DFT results

Compound, Symmetry, System, Functional, Remark, Result
ErPdCu₄, F4̄3m, -, PBEsol, "doubtful: the run may have ended in a false, metastable or unconverged electronic or spin state", density of states within about 0.4 eV of the Fermi level 1.352 states/eV per atom; spin polarisation near the Fermi level -67.57 %; largest spin moment on one atom 2.587 μB
Bi₂Sb₄STe₈, Cm, "atomically thin sheet, N = 2 layers", r2SCAN+D3(BJ), doubtful, electron affinity 4.42 eV
Pt₂S₂SeTe, P2₁/m, "Cl incorporated on the S sublattice (site 1 of 2), substitution level 1/8", vdW-DF2, doubtful: it includes the strain energy of another functional's geometry, substitution energy 0.11 eV
MgHg₂Te₃, Cc, "(010) surface plane, slab thickness = 6.9 Å", r2SCAN+D3(BJ), -, surface energy 0.38 J/m2
AuSn₅P₄, I4/mmm, "(001) surface plane, slab thickness = 13.8 Å", r2SCAN, -, density of states within about 0.2 eV of the Fermi level 0.350 states/eV per atom
InAlPAs, Cm, "(010) surface plane, slab thickness = 8.2 Å", WC, -, electron affinity 3.96 eV
AuAg8In3, P3m1, -, HSE12, doubtful, density of states within about 0.4 eV of the Fermi level 0.186 states/eV per atom
Ba₂Lu₂O₅, C2/m, -, SevenNet-l3i5+D3(BJ) (machine-learned potential), -, volume 17.8 Å³/atom